Relaxed structures from a DFT study of these cases:
- C on O's site with added F near the interface of amorphous SiO2 on amorphous InGaZnO4
- C on O's site near the interface of amorphous SiO2 on amorphous InGaZnO4

They can include metastable forms and reference structures, such as a clean host or a free molecule. Learned potentials proposed many of the starting structures, and made any amorphous part.

A periodic cell (CFGa20In20O149Si35Zn20, charge +5), relaxed in r2SCAN:
246
Lattice="11 0 0 0 11 0 0 0 26.3236" pbc="T T T"
O 4.801 10.198 0.052
Si 9.528 10.178 0.249
O 6.798 1.784 0.366
O 1.645 7.374 0.424
O 7.877 10.012 0.519
Zn 8.843 2.123 0.622
O 4.686 3.559 0.59
O 10.095 0.617 0.749
Zn 0.356 5.818 0.696
O 2.058 10.258 0.705
Ga 6.32 0.068 0.782
O 2.149 2.396 0.829
In 5.312 5.646 0.829
O 9.414 6.123 0.954
O 10.215 9.006 1.139
O 6.236 7.647 1.17
In 8.377 7.802 1.344
In 1.063 0.784 1.696
Ga 1.165 8.648 1.761
Zn 2.854 3.735 2.145
O 9.037 3.153 2.232
O 0.965 4.604 2.171
Zn 5.113 8.851 2.426
O 6.037 10.607 2.539
O 4.287 5.333 2.632
O 3.103 8.601 2.676
Ga 10.687 3.467 2.924
O 0.399 7.334 2.906
O 0.832 10.086 3.109
O 5.86 2.629 3.188
O 8.214 8.412 3.327
O 0.536 1.891 3.367
Zn 7.757 2.361 3.4
O 3.273 0.528 3.562
Zn 3.737 6.985 3.638
O 6.996 5.321 3.742
Ga 5.435 4.323 3.766
Zn 7.618 10.154 3.806
Zn 0.847 5.716 3.866
Ga 2.489 9.891 3.97
O 8.599 0.779 4.141
In 5.24 0.899 4.132
O 2.938 3.419 4.131
O 5.29 8.043 4.295
In 10.102 8.082 4.274
Zn 6.986 7.186 4.415
O 10.44 4.324 4.577
In 10.659 0.531 4.74
O 2.486 6.121 4.817
Ga 2.64 1.799 4.934
In 8.392 4.631 5.16
O 6.407 10.641 5.334
O 8.684 6.753 5.391
O 10.055 9.691 5.471
O 1.597 0.465 5.636
O 7.27 2.904 5.551
O 4.948 4.605 5.568
O 2.804 8.978 5.551
Ga 3.08 4.6 5.744
O 4.294 1.681 5.938
O 0.295 6.996 5.861
Zn 5.175 9.184 6.024
Ga 2.103 7.371 6.285
In 7.925 0.972 6.354
O 10.004 1.647 6.47
Zn 10.873 3.411 6.473
O 1.837 3.518 6.634
Ga 5.742 3.311 6.764
Ga 9.844 6.472 6.816
O 6.319 7.874 7.036
O 9.438 4.691 7.144
O 3.397 6.116 7.195
Zn 5.394 6.203 7.247
Zn 10.069 9.6 7.349
In 2.167 10.255 7.321
O 4.36 10.123 7.633
O 6.297 1.636 7.671
O 6.678 4.759 7.658
O 8.282 10.347 7.691
Ga 4.502 1.017 7.797
O 1.763 8.247 7.945
O 4.258 3.342 8.032
O 9.301 7.724 8.142
Ga 7.51 8.732 8.094
O 0.316 10.601 8.344
O 2.671 1.087 8.427
Ga 2.348 2.943 8.378
Zn 10.274 1.329 8.53
Ga 8.13 4.17 8.675
O 8.559 2.348 8.767
O 0.49 2.892 8.977
O 0.653 5.815 8.965
In 2.616 6.694 9.1
Ga 6.854 1.691 9.498
Ga 10.201 6.843 9.543
O 5.001 0.776 9.748
O 4.318 7.772 9.711
Zn 4.792 3.99 9.83
O 7.019 9.102 9.833
In 4.925 9.694 9.838
O 9.225 5.225 9.85
Ga 10.878 4.263 10.003
Zn 0.575 9.758 10.096
O 6.648 3.49 10.167
O 2.97 3.097 10.262
O 10.129 0.031 10.649
O 3.721 5.54 10.596
In 2.862 1.076 10.698
O 10.822 8.028 10.763
O 2.355 9.998 10.834
O 7.407 0.99 11.128
O 6.532 6.325 11.06
In 8.3 10.129 11.105
Ga 4.723 7.008 11.386
O 9.728 2.96 11.548
O 0.687 5.055 11.542
Zn 2.548 4.342 11.667
C 7.535 6.338 11.765
Ga 10.546 1.307 11.93
O 8.409 7.161 11.98
O 4.862 8.906 12.03
In 7.604 2.875 12.054
O 1.325 1.746 12.164
O 3.848 0.556 12.481
F 7.72 5.13 12.498
In 0.244 7.026 12.549
O 5.627 2.744 12.895
Zn 10.736 4.04 12.884
In 2.886 9.543 12.85
O 7.676 9.676 13.035
O 4.588 6.429 13.145
O 2.162 7.35 13.325
O 9.912 0.253 13.378
Si 4.883 1.359 13.425
O 2.841 4.615 13.575
O 10.408 8.622 13.645
Ga 5.788 9.351 13.624
O 10.219 5.7 13.773
O 5.953 0.262 13.926
Si 3.193 6.207 13.916
Zn 8.52 8.152 13.922
O 1.34 10.487 13.987
Zn 7.901 0.386 14.075
O 8.249 2.301 14.073
Si 10.774 10.111 14.187
In 1.779 1.686 14.266
O 10.884 2.779 14.267
In 4.822 3.986 14.525
O 6.561 7.891 14.473
O 3.922 2.049 14.563
O 4.052 9.383 14.618
O 6.356 5.179 15
Si 9.479 2.708 15.093
Si 9.697 5.628 15.314
O 8.481 6.715 15.412
O 3.448 6.075 15.543
Si 6.794 6.628 15.481
O 9.121 4.175 15.658
O 10.202 10.159 15.705
O 1.661 2.005 16.231
Si 3.991 9.775 16.222
O 9.671 1.681 16.306
O 10.916 6.006 16.262
O 5.344 10.601 16.449
O 7.83 10.956 16.47
Si 9.441 0.147 16.746
O 2.718 10.646 16.662
O 4.357 3.943 16.764
Si 3.451 5.33 17.023
O 6.379 7.042 16.966
O 4.112 8.458 17.122
O 6.163 1.95 17.223
Si 6.455 0.344 17.304
Si 2.321 1.088 17.354
O 1.971 4.942 17.488
Si 0.501 5.615 17.713
Si 4.883 2.752 17.846
Si 5.148 7.502 17.91
O 3.668 1.726 18.024
O 4.241 6.167 18.144
O 9.88 10.844 18.244
O 0.671 7.031 18.447
O 10.514 4.619 18.508
O 1.278 0.884 18.559
O 6.503 10.792 18.818
Si 10.821 0.76 19.227
O 5.367 3.458 19.205
O 5.829 8.217 19.19
O 9.978 2.143 19.355
Si 10.319 3.653 19.801
O 2.694 8.092 19.763
Si 1.235 7.4 19.901
Si 5.925 9.7 19.882
O 4.402 10.032 20.322
O 3.182 4.133 20.369
O 0.71 3.515 20.592
Si 4.77 4.051 20.589
O 0.245 8.448 20.616
O 0.043 0.071 20.656
O 9.19 4.279 20.81
O 1.363 6.052 20.777
O 5.303 5.563 20.868
Si 3.397 8.94 20.956
Si 1.815 4.542 21.102
O 6.795 9.719 21.234
Si 0.64 9.794 21.434
O 2.24 9.777 21.711
O 5.114 3.124 21.866
O 4.151 7.834 21.908
Si 5.035 6.498 22.159
Si 8.904 4.066 22.385
O 7.621 3.139 22.622
O 6.165 0.9 22.653
O 1.985 4.423 22.695
O 6.485 6.987 22.679
Si 6.865 10.447 22.695
Si 6.17 2.482 22.905
O 10.968 9.771 22.883
O 8.451 10.697 22.969
O 10.247 3.489 23.071
O 8.933 8.114 23.086
O 4.35 5.544 23.313
O 8.593 5.471 23.265
Si 7.886 6.961 23.439
Si 9.504 9.596 23.474
Si 2.907 5.001 23.862
O 6.232 9.576 23.891
O 5.757 2.784 24.463
O 2.221 6.354 24.472
Si 10.643 3.379 24.64
O 0.814 2.291 24.892
O 2.984 3.751 24.926
O 2.958 9.022 25
O 7.565 7.026 25.059
O 9.743 9.79 25.051
O 3.065 0.907 25.214
O 9.191 3.026 25.337
O 10.917 4.843 25.318
In 5.854 8.375 25.425
Si 2.323 2.369 25.51
Si 2.718 7.472 25.515
In 8.725 5.146 25.62
O 4.263 7.024 25.918
Si 3.202 10.409 25.863
Si 5.962 3.089 26.037
O 6.861 4.474 26.248

A periodic cell (CFGa20In20O149Si35Zn20, charge +5), relaxed in r2SCAN:
246
Lattice="11 0 0 0 11 0 0 0 26.3236" pbc="T T T"
O 6.868 4.49 0.011
Si 9.387 10.047 0.174
O 4.695 10.203 0.21
O 7.723 10.022 0.272
O 6.749 1.834 0.355
Zn 8.809 2.076 0.435
Zn 0.478 5.711 0.531
O 1.637 7.352 0.507
O 9.966 0.518 0.605
O 4.632 3.627 0.62
Ga 6.267 0.112 0.734
O 1.986 2.348 0.679
O 1.966 10.232 0.735
In 5.405 5.739 0.944
O 9.561 5.945 0.974
O 6.583 7.486 1.159
O 10.062 8.98 1.203
In 0.887 0.78 1.598
In 8.591 7.539 1.723
Ga 1.067 8.609 1.841
Zn 2.976 3.587 1.922
O 9.164 3.121 2.035
O 1.123 4.647 2.155
O 6.113 10.826 2.524
Zn 4.604 9.486 2.641
O 4.304 5.445 2.676
Ga 10.744 3.574 2.807
O 2.791 8.52 2.819
O 0.156 7.366 3.006
O 0.67 10.189 3.11
Zn 7.916 2.346 3.203
O 6.112 2.81 3.221
O 0.538 1.976 3.295
O 3.572 0.03 3.393
O 8.218 8.502 3.558
O 3.44 2.949 3.704
Zn 3.744 7.039 3.685
Ga 5.388 4.406 3.787
O 6.936 5.527 3.834
Zn 0.989 5.815 3.792
Zn 7.47 10.249 3.806
In 5.089 1.223 4.044
Ga 2.269 9.979 4.069
O 8.605 0.822 4.175
O 5.198 8.277 4.25
O 10.395 4.424 4.473
Zn 6.872 7.35 4.605
In 10.066 8.137 4.554
In 10.66 0.606 4.668
O 2.512 6.141 4.963
Ga 2.592 2.186 5.114
In 8.378 4.801 5.141
O 6.297 10.911 5.327
O 1.706 0.602 5.447
O 4.875 4.652 5.565
O 2.641 9.074 5.644
O 8.675 6.858 5.653
O 10.528 9.769 5.652
O 7.272 3.133 5.764
Zn 5.121 9.35 5.914
O 4.246 1.818 6.005
O 0.29 7.003 6.008
In 7.865 1.157 6.298
Zn 10.821 3.534 6.267
Ga 3.192 4.915 6.256
O 10.022 1.763 6.388
O 1.858 3.509 6.367
Ga 2.016 7.509 6.394
Ga 5.717 3.533 6.814
O 6.283 7.995 6.95
Ga 9.922 6.467 7.07
O 9.374 4.69 7.179
In 2.034 10.433 7.235
O 3.258 6.413 7.422
Zn 10.085 9.718 7.471
O 4.306 10.106 7.593
O 8.284 10.477 7.569
Ga 4.524 0.945 7.679
O 6.15 1.839 7.736
O 3.972 3.857 7.922
O 6.473 4.958 7.917
Zn 5.303 6.62 7.919
Ga 7.513 8.854 7.955
O 1.658 8.505 8.119
O 9.271 7.877 8.264
O 2.744 1.162 8.361
Zn 10.246 1.542 8.38
Ga 2.355 2.967 8.351
O 0.284 10.86 8.428
O 8.496 2.385 8.746
Ga 8.025 4.217 8.687
O 0.361 5.99 8.748
O 0.55 3.041 8.841
In 2.325 6.93 9.331
Ga 6.769 1.691 9.514
O 4.529 7.589 9.608
O 6.956 9.275 9.667
In 4.809 9.617 9.704
O 5 0.707 9.758
Zn 4.764 4.095 9.757
Ga 10.851 4.426 9.759
Ga 9.973 6.962 9.773
O 9.143 5.181 9.901
Zn 0.789 9.719 9.989
O 6.575 3.487 10.165
O 3.081 3.063 10.255
O 3.516 5.627 10.662
O 0.451 7.801 10.686
O 2.622 9.959 10.722
In 3.027 1.061 10.753
In 8.427 10.169 10.858
O 7.503 0.946 11.046
O 10.387 10.727 10.971
O 8.771 7.705 11.111
O 6.715 6.802 11.318
O 0.593 5.022 11.399
Ga 4.746 6.839 11.461
O 9.814 2.721 11.56
Zn 2.408 4.249 11.59
C 7.548 7.696 11.555
In 7.771 2.866 11.942
Ga 10.679 1.161 12.138
O 1.467 1.701 12.223
O 4.644 8.574 12.193
O 7.344 8.752 12.34
O 3.902 0.423 12.608
In 0.364 6.936 12.591
O 5.832 2.44 12.689
Zn 10.622 4.019 12.767
F 7.342 4.649 12.938
In 2.828 9.498 12.879
O 4.578 5.768 13.165
O 2.283 7.105 13.345
Si 5.057 1.199 13.423
O 9.663 0.083 13.483
O 2.391 4.385 13.549
O 10.272 8.486 13.595
O 10.113 5.676 13.723
Ga 5.64 9.084 13.7
O 6.146 10.951 13.744
O 1.188 10.29 13.806
Si 3.12 5.819 13.959
In 5.619 4.026 14.117
Zn 8.562 8.028 14.123
In 2.087 2.277 14.22
O 8.233 2.323 14.185
O 10.889 2.708 14.154
Si 10.676 9.971 14.181
Zn 7.872 0.47 14.397
O 4.311 2.154 14.537
O 6.722 7.907 14.656
O 4.029 9.27 14.687
Si 9.559 2.645 15.102
Si 9.799 5.548 15.335
O 6.314 5.262 15.51
O 3.41 5.843 15.542
O 8.606 6.65 15.618
O 9.264 4.098 15.734
O 10.187 9.955 15.738
Si 6.935 6.673 15.79
O 0.121 5.902 16.147
O 9.812 1.533 16.236
O 1.844 2.073 16.168
Si 4.021 9.751 16.273
O 5.376 10.626 16.37
O 7.866 10.917 16.47
O 2.72 10.618 16.602
Si 9.504 0.036 16.756
O 4.401 3.805 16.887
Si 3.559 5.184 17.049
O 6.57 7.297 17.199
O 4.202 8.5 17.244
Si 6.469 0.269 17.35
Si 2.391 1.078 17.293
O 6.253 1.872 17.347
O 2.069 4.919 17.604
Si 0.604 5.604 17.682
Si 4.927 2.658 17.926
O 3.749 1.564 18.047
O 4.38 6.119 18.078
Si 5.197 7.509 18.053
O 0.682 7.067 18.344
O 9.9 10.783 18.265
O 1.263 0.897 18.415
O 10.546 4.644 18.438
O 6.495 10.607 18.807
Si 10.859 0.769 19.176
O 10.015 2.149 19.237
O 5.363 3.312 19.327
O 5.754 8.131 19.432
Si 10.311 3.662 19.719
O 2.679 8.129 19.724
Si 1.212 7.441 19.82
Si 5.899 9.661 20.007
O 3.134 4.105 20.382
O 4.38 10.038 20.411
O 0.213 8.493 20.523
O 0.13 0.129 20.611
O 0.665 3.554 20.575
Si 4.713 3.976 20.65
O 9.108 4.219 20.666
O 1.325 6.078 20.67
O 5.261 5.485 20.889
Si 3.362 8.912 20.98
Si 1.773 4.586 21.083
O 6.783 9.787 21.334
Si 0.61 9.806 21.401
O 2.193 9.723 21.741
O 4.071 7.761 21.898
O 4.985 3.059 21.951
Si 8.829 4.017 22.249
Si 5.004 6.46 22.158
O 7.537 3.102 22.509
O 6.462 6.988 22.582
O 1.924 4.568 22.684
O 6.093 0.884 22.835
O 10.869 9.816 22.81
Si 6.788 10.428 22.846
O 10.179 3.429 22.918
O 8.894 8.086 22.921
Si 6.109 2.481 22.955
O 8.576 5.433 23.07
O 8.364 10.662 23.184
O 4.352 5.517 23.337
Si 7.883 6.902 23.298
Si 9.457 9.515 23.467
Si 2.915 4.958 23.881
O 6.094 9.494 23.954
O 5.753 2.901 24.492
Si 10.579 3.351 24.483
O 0.725 2.227 24.717
O 2.318 6.24 24.689
O 2.965 3.602 24.807
O 7.646 6.92 24.921
O 9.765 9.491 25.05
O 2.899 8.975 25.05
O 2.977 0.808 25.156
O 9.119 3.05 25.193
O 10.903 4.799 25.178
Si 2.217 2.264 25.374
In 8.716 5.16 25.6
Si 2.79 7.451 25.648
In 6.145 8.38 25.614
Si 3.131 10.355 25.902
Si 5.925 3.16 26.074
O 4.35 7.138 26.086

A periodic cell (CFGa20In20O149Si35Zn20, charge +5), relaxed in r2SCAN:
246
Lattice="11 0 0 0 11 0 0 0 26.3236" pbc="T T T"
O 4.786 10.132 0.136
Si 9.482 10.064 0.184
O 6.788 1.75 0.39
Zn 8.843 2.027 0.45
O 7.834 9.957 0.405
O 1.68 7.293 0.474
O 10.056 0.52 0.638
Zn 0.455 5.704 0.572
O 2.051 2.292 0.71
O 4.681 3.54 0.651
O 2.058 10.176 0.75
Ga 6.324 0.012 0.799
O 9.534 5.976 0.943
In 5.408 5.642 0.98
O 6.472 7.468 1.127
O 10.197 8.948 1.129
In 8.519 7.647 1.426
In 0.974 0.719 1.631
Ga 1.163 8.561 1.818
O 9.125 3.148 2.011
Zn 2.929 3.579 1.955
O 1.078 4.585 2.149
O 6.135 10.689 2.582
O 4.18 5.386 2.656
Ga 10.715 3.503 2.812
O 2.861 8.474 2.839
Zn 4.648 9.39 2.761
O 0.283 7.303 2.965
Zn 7.825 2.345 3.1
O 0.695 10.121 3.121
O 6.004 2.656 3.238
O 0.541 1.926 3.284
O 8.188 8.467 3.328
O 3.59 10.993 3.443
O 6.799 5.322 3.623
O 3.379 3.009 3.784
Ga 5.175 4.221 3.767
Zn 0.957 5.712 3.803
Zn 3.678 6.957 3.773
Zn 7.631 10.241 3.834
O 8.594 0.922 4.132
Ga 2.276 9.942 4.103
In 5.164 1.05 4.176
Zn 6.838 7.207 4.165
In 10.036 8.12 4.328
O 5.187 8.163 4.383
O 10.364 4.347 4.478
In 10.643 0.617 4.681
In 8.289 4.677 4.952
O 2.407 6.051 5.043
Ga 2.598 2.115 5.173
O 8.52 6.767 5.333
O 9.902 9.81 5.427
O 6.436 10.808 5.399
O 1.683 0.523 5.465
O 4.869 4.589 5.568
O 2.48 8.978 5.649
O 7.247 3.078 5.778
O 4.242 1.7 6.044
O 0.124 7.123 5.993
Zn 5.375 9.235 6.06
Ga 3.206 4.844 6.31
In 7.919 1.141 6.352
O 1.834 3.442 6.435
Zn 10.762 3.512 6.364
Ga 1.913 7.415 6.429
O 10.036 1.706 6.46
Ga 9.607 6.53 6.801
Ga 5.727 3.517 6.852
O 9.315 4.741 7.11
O 6.397 8.124 7.345
Zn 10.056 9.727 7.279
In 2.17 10.307 7.287
O 3.397 6.411 7.358
O 4.348 10.049 7.624
Ga 4.562 0.889 7.77
O 6.155 1.84 7.798
O 8.328 10.594 7.82
O 3.962 3.821 7.937
O 6.485 4.953 7.904
Zn 5.407 6.611 7.957
O 9.279 7.842 8.148
O 1.69 8.35 8.169
O 0.347 10.692 8.246
Ga 7.662 8.957 8.31
O 2.755 1.121 8.412
Ga 2.312 2.941 8.393
Zn 10.226 1.369 8.546
Ga 8.056 4.263 8.667
O 8.529 2.439 8.757
O 0.609 5.874 8.927
O 0.51 2.966 8.956
In 2.534 6.788 9.253
Ga 6.887 1.721 9.549
Ga 10.165 6.905 9.515
O 4.586 7.58 9.69
O 5.047 0.618 9.789
Zn 4.785 4.049 9.805
O 9.17 5.304 9.815
In 5.072 9.554 9.852
Ga 10.78 4.309 9.977
Zn 0.603 9.761 9.963
O 7.222 9.207 10.096
O 6.622 3.53 10.176
O 3.106 3.041 10.252
O 10.241 0.209 10.5
In 2.956 1.011 10.678
O 3.566 5.571 10.687
O 10.679 8.133 10.764
O 2.331 9.956 10.873
O 7.506 1.047 11.168
O 0.625 5.161 11.441
In 8.521 10.275 11.365
O 9.832 3.079 11.503
Ga 4.67 6.855 11.544
Zn 2.397 4.2 11.611
O 6.525 6.597 11.616
Ga 10.681 1.431 11.833
In 7.732 2.968 12.02
O 1.431 1.933 12.106
O 4.763 8.762 12.1
O 3.8 0.538 12.537
In 0.271 7.064 12.467
O 8.437 7.171 12.536
O 5.67 2.658 12.636
C 7.224 6.944 12.595
Zn 10.885 4.136 12.934
In 2.829 9.552 12.914
O 9.914 0.186 13.08
F 7.339 4.644 13.157
O 4.397 5.779 13.203
O 2.237 7.245 13.243
Si 4.865 1.432 13.352
O 7.649 9.645 13.407
O 2.156 4.492 13.556
Ga 5.745 9.438 13.576
O 10.665 8.709 13.656
O 10.315 5.784 13.804
O 6.568 7.244 13.811
O 5.875 0.308 13.913
Si 2.926 5.892 13.94
O 1.394 10.726 13.955
O 8.233 2.226 14.14
Si 10.858 10.271 14.075
In 1.907 2.082 14.231
O 10.821 2.71 14.189
In 5.389 4.101 14.172
Zn 8.857 8.319 14.178
Zn 7.753 0.412 14.366
O 4.052 2.349 14.438
O 4.142 9.311 14.63
Si 9.468 2.719 15.095
Si 9.777 5.653 15.318
Si 6.879 6.598 15.396
O 8.542 6.792 15.447
O 3.259 5.93 15.52
O 10.124 10.306 15.536
O 9.137 4.218 15.593
O 6.351 5.139 15.579
O 1.754 2.196 16.219
Si 3.994 9.833 16.21
O 10.988 5.963 16.29
O 9.697 1.762 16.368
O 6.255 7.658 16.413
O 2.737 10.786 16.444
O 7.843 0.005 16.485
O 5.393 10.573 16.469
Si 9.466 0.211 16.728
O 4.309 3.871 16.838
Si 3.514 5.28 17.011
O 6.183 1.957 17.227
O 3.942 8.577 17.2
Si 2.36 1.167 17.274
Si 6.458 0.367 17.353
O 2.069 5.072 17.687
Si 5.181 7.659 17.693
Si 0.535 5.598 17.773
Si 4.885 2.737 17.868
O 4.526 6.202 17.879
O 3.719 1.639 18.035
O 9.941 10.771 18.173
O 1.29 0.863 18.425
O 10.566 4.513 18.468
O 0.501 7.019 18.515
O 6.525 10.829 18.861
O 5.977 8.249 18.971
Si 10.88 0.697 19.168
O 10.004 2.051 19.311
O 5.376 3.361 19.264
Si 10.344 3.56 19.768
O 2.636 7.956 19.773
Si 5.95 9.652 19.845
Si 1.152 7.329 19.95
O 4.392 9.871 20.213
O 3.184 4.118 20.394
O 0.157 0.01 20.577
O 0.727 3.418 20.579
Si 4.769 3.97 20.632
O 9.168 4.169 20.722
O 0.217 8.393 20.702
O 1.261 5.956 20.78
O 5.347 5.467 20.884
Si 3.396 8.815 20.923
Si 1.797 4.476 21.116
O 6.747 9.654 21.239
Si 0.678 9.758 21.445
O 2.279 9.687 21.704
O 5.061 3.03 21.913
O 4.171 7.73 21.868
Si 5.069 6.413 22.165
Si 8.88 3.974 22.302
O 7.589 3.059 22.567
O 6.136 0.815 22.713
O 1.973 4.395 22.711
O 6.515 6.925 22.654
Si 6.827 10.352 22.73
Si 6.151 2.405 22.934
O 10.963 9.832 22.868
O 10.241 3.392 22.951
O 8.977 8.041 22.955
O 8.416 10.608 22.987
O 8.624 5.389 23.143
O 4.372 5.464 23.313
Si 7.949 6.877 23.357
Si 9.506 9.514 23.428
Si 2.943 4.9 23.879
O 6.202 9.455 23.909
O 5.768 2.744 24.493
Si 10.637 3.297 24.517
O 2.299 6.219 24.59
O 0.793 2.183 24.742
O 3.018 3.587 24.866
O 7.701 6.927 24.98
O 2.959 8.922 25.04
O 9.739 9.588 25.016
O 3.036 0.768 25.173
O 9.168 2.972 25.198
O 10.937 4.739 25.227
Si 2.281 2.228 25.405
In 6.021 8.297 25.532
In 8.738 5.077 25.605
Si 2.799 7.38 25.595
Si 3.201 10.304 25.895
O 4.346 6.991 26.006
Si 5.95 3.065 26.071
O 6.872 4.421 26.28

A periodic cell (CFGa20In20O149Si35Zn20, charge +5), relaxed in r2SCAN:
246
Lattice="11 0 0 0 11 0 0 0 26.3236" pbc="T T T"
O 4.801 10.191 0.061
Si 9.544 10.189 0.266
O 6.801 1.781 0.374
O 1.654 7.363 0.429
O 7.892 10.023 0.537
Zn 8.852 2.112 0.635
O 4.694 3.557 0.616
Zn 0.355 5.818 0.718
O 2.062 10.245 0.713
Ga 6.323 0.063 0.792
O 10.116 0.618 0.783
O 2.153 2.379 0.837
In 5.321 5.649 0.841
O 9.41 6.117 0.97
O 10.227 8.997 1.131
O 6.224 7.654 1.169
In 8.371 7.811 1.299
In 1.093 0.773 1.73
Ga 1.183 8.64 1.766
Zn 2.868 3.732 2.129
O 9.047 3.14 2.245
O 0.973 4.587 2.175
Zn 5.093 8.852 2.429
O 6.03 10.598 2.547
O 4.279 5.344 2.63
O 3.092 8.606 2.698
Ga 10.7 3.45 2.932
O 0.405 7.316 2.892
O 0.814 10.068 3.121
O 5.856 2.602 3.185
O 8.206 8.407 3.291
O 0.564 1.886 3.403
Zn 7.747 2.341 3.389
O 3.253 0.526 3.547
Zn 3.722 6.983 3.648
O 6.982 5.282 3.695
Ga 5.407 4.293 3.751
Zn 7.618 10.142 3.812
Zn 0.836 5.704 3.869
Ga 2.465 9.902 4.007
O 8.596 0.773 4.134
In 5.218 0.883 4.133
O 3.002 3.401 4.104
In 10.094 8.081 4.234
Zn 6.984 7.15 4.33
O 5.294 8.026 4.3
O 10.446 4.312 4.577
In 10.646 0.511 4.742
O 2.475 6.096 4.819
Ga 2.61 1.805 4.94
In 8.389 4.605 5.111
O 8.668 6.732 5.337
O 6.409 10.636 5.34
O 9.974 9.678 5.448
O 1.607 0.399 5.603
O 7.265 2.892 5.554
O 4.959 4.602 5.558
O 2.804 8.943 5.558
Ga 3.091 4.577 5.731
O 0.28 7.01 5.844
O 4.272 1.647 5.939
Zn 5.212 9.155 6.025
Ga 2.094 7.342 6.286
In 7.922 0.966 6.362
O 10.003 1.611 6.477
Zn 10.864 3.383 6.516
O 1.852 3.425 6.551
Ga 5.737 3.312 6.768
Ga 9.813 6.467 6.766
O 9.427 4.685 7.104
O 6.33 7.87 7.085
O 3.402 6.094 7.181
Zn 5.4 6.194 7.218
Zn 10.064 9.584 7.322
In 2.182 10.215 7.315
O 6.678 4.761 7.64
O 4.376 10.075 7.64
O 6.274 1.635 7.666
O 8.284 10.35 7.735
Ga 4.51 0.964 7.771
O 4.229 3.381 8.012
O 1.773 8.206 7.959
O 9.326 7.707 8.119
Ga 7.542 8.716 8.124
Ga 2.341 2.917 8.341
O 0.333 10.559 8.306
O 2.691 1.061 8.41
Zn 10.261 1.286 8.552
Ga 8.145 4.178 8.621
O 8.535 2.35 8.729
O 0.472 2.888 8.882
O 0.701 5.729 8.941
In 2.627 6.641 9.09
Ga 6.842 1.714 9.492
Ga 10.292 6.798 9.478
O 5.017 0.734 9.739
O 4.341 7.728 9.731
Zn 4.734 3.975 9.837
O 9.229 5.236 9.792
In 4.964 9.652 9.839
O 7.077 9.041 9.892
Ga 10.827 4.171 10.033
O 6.591 3.495 10.144
Zn 0.602 9.737 10.063
O 2.936 3.092 10.238
O 10.178 0.081 10.573
In 2.911 1.06 10.674
O 3.649 5.527 10.662
O 10.859 8.003 10.712
O 2.363 9.989 10.844
O 7.418 1.027 11.128
O 6.537 6.221 11.08
In 8.356 10.198 11.093
O 9.797 2.942 11.366
Ga 4.57 7.019 11.446
C 7.532 6.645 11.515
O 0.607 5.056 11.558
Zn 2.426 4.278 11.691
Ga 10.624 1.358 11.873
O 8.473 7.211 11.882
In 7.571 2.936 12.035
O 4.859 8.889 12.041
O 1.4 1.766 12.134
O 3.881 0.545 12.464
In 0.31 7.045 12.518
F 8.187 4.778 12.632
Zn 10.312 4.201 12.816
O 5.608 2.737 12.896
In 2.884 9.6 12.877
O 7.712 9.667 13.013
O 4.617 6.41 13.183
O 9.939 0.286 13.271
O 2.217 7.358 13.295
Si 4.883 1.352 13.433
O 2.855 4.604 13.587
O 10.439 8.671 13.569
Ga 5.799 9.351 13.626
O 10.294 5.846 13.847
O 5.961 0.251 13.922
Si 3.2 6.193 13.932
Zn 7.909 0.409 13.982
O 1.345 10.556 14.002
O 8.239 2.285 14.065
O 10.829 2.853 14.126
Zn 8.592 8.281 14.117
Si 10.78 10.164 14.121
In 1.755 1.819 14.238
In 4.85 3.979 14.522
O 6.613 7.911 14.46
O 3.921 2.039 14.572
O 4.063 9.393 14.629
Si 9.482 2.729 15.042
O 6.358 5.198 15.02
Si 9.718 5.668 15.35
Si 6.8 6.645 15.486
O 8.489 6.746 15.476
O 9.144 4.198 15.624
O 3.42 6.105 15.558
O 10.093 10.161 15.602
O 9.725 1.692 16.243
O 1.645 2.076 16.21
Si 3.983 9.815 16.229
O 10.907 6.028 16.336
O 7.822 0.001 16.512
O 5.341 10.629 16.465
O 2.711 10.707 16.631
Si 9.435 0.175 16.704
O 4.367 3.978 16.759
O 6.343 7.101 16.946
Si 3.446 5.352 17.03
O 6.162 1.985 17.237
O 4.072 8.509 17.151
Si 6.445 0.378 17.328
Si 2.316 1.149 17.323
O 1.978 4.941 17.514
Si 4.883 2.791 17.848
Si 0.509 5.607 17.764
Si 5.123 7.542 17.91
O 3.662 1.773 18.005
O 4.232 6.198 18.146
O 9.937 10.847 18.177
O 1.288 0.947 18.54
O 10.524 4.598 18.543
O 0.68 7.013 18.513
O 6.471 10.83 18.845
Si 10.837 0.761 19.197
O 5.36 3.495 19.211
O 5.819 8.244 19.19
O 9.965 2.124 19.364
Si 10.316 3.628 19.827
O 2.696 8.061 19.831
Si 5.909 9.72 19.897
Si 1.234 7.376 19.97
O 3.175 4.145 20.386
O 4.387 10.033 20.354
O 0.064 0.046 20.611
O 0.707 3.483 20.621
Si 4.765 4.074 20.602
O 0.243 8.427 20.676
O 9.186 4.263 20.83
O 1.34 6.028 20.847
O 5.296 5.586 20.889
Si 3.397 8.938 21.004
Si 1.807 4.515 21.136
O 6.785 9.726 21.245
Si 0.64 9.798 21.447
O 2.236 9.778 21.747
O 5.117 3.141 21.873
O 4.162 7.848 21.967
Si 5.037 6.502 22.195
Si 8.902 4.07 22.408
O 6.151 0.912 22.654
O 7.614 3.155 22.658
O 1.995 4.374 22.726
O 6.485 6.983 22.73
Si 6.853 10.46 22.704
Si 6.161 2.491 22.919
O 10.953 9.826 22.887
O 8.436 10.719 22.979
O 10.246 3.49 23.088
O 8.934 8.136 23.106
O 4.35 5.531 23.332
O 8.607 5.484 23.285
Si 7.901 6.974 23.468
Si 9.497 9.627 23.485
Si 2.909 4.984 23.882
O 6.224 9.593 23.905
O 5.739 2.779 24.478
O 2.215 6.343 24.471
Si 10.648 3.372 24.655
O 0.817 2.281 24.897
O 2.989 3.745 24.958
O 2.963 9.011 25.005
O 7.589 7.046 25.092
O 9.744 9.83 25.059
O 3.065 0.895 25.22
O 10.922 4.833 25.339
O 9.195 3.015 25.351
In 5.837 8.371 25.419
Si 2.323 2.356 25.52
Si 2.719 7.459 25.514
In 8.733 5.134 25.638
O 4.264 7.007 25.909
Si 3.203 10.399 25.869
Si 5.961 3.086 26.049
O 6.859 4.474 26.244
